Computed values

[r2SCAN meta-GGA] GaSrAsO [P63mc]: calculated VBM–CBM gap = 1.78 eV
[HSE06 hybrid DFT] Sb2TeS2 [Pnma]: calculated VBM–CBM gap = 0.96 eV
[HSE06 hybrid DFT] Cs2IBr [Pmma]: calculated VBM–CBM gap = 4.91 eV
[HSE06 hybrid DFT] TaPbF7 [P-1]: calculated VBM–CBM gap = 6.55 eV